monoclinic ordered WAsI0.5Br0.5 in Pm by PET-OMAD-S (machine-learned potential) (remark: doubtful: it includes the strain energy of another functional's geometry) → energy of mixing from WAsI and WAsBr in the Pm structure 7.643 meV/atom
monoclinic ordered WAsI0.75Br0.25 in Pm by r²SCAN (remark: doubtful: it includes the strain energy of another functional's geometry) → energy of mixing from WAsI and WAsBr in the Pm structure -6.026 meV/atom